First-principles data

formula; symmetry; case; method; remark; electronic DOS in a window of about ±0.4 eV centered on the Fermi energy [states/eV per atom]
TaHfSe₃Te; Pm, #6; neutral Se vacancy defect (v_{Se}) (site 5 of 6), calculated in a cell of 24 atoms; DFT (r2SCAN); -; 0.353
Al₅Cu₂Ni₂Pt; P3m1, #156; neutral Al on the Cu site (Al_{Cu}) (next to 7 Al, 3 Cu and 1 Pt), calculated in a cell of 30 atoms; DFT (r2SCAN); -; 0.266
ordered Ga₀.₅Al₀.₅As₀.₂₅Sb₀.₇₅; R3m, #160; -; DFT (PBEsol); doubtful; 0.038
Pd₃Ti₂; Cmcm, #63; Ag substitutional on Pd (Ag_{Pd}) (next to 4 Pd and 8 Ti), 8.33% Ag doping; DFT (r2SCAN); -; 0.774
Ta2SiGe; Imm2; -; PBE+rVV10L; -; 0.422
ordered Sn₀.₂₅Si₀.₇₅; I4̄2d, #122; -; DFT (LDA); -; 0.370
ordered Hf₀.₂₅Ti₀.₇₅N; Pmmm, #47; -; DFT (PBE); -; 0.389
GaZnPtBa; R3m, #160; neutral Ba vacancy defect (v_{Ba}), calculated in a cell of 32 atoms; DFT (PBEsol); doubtful; 0.455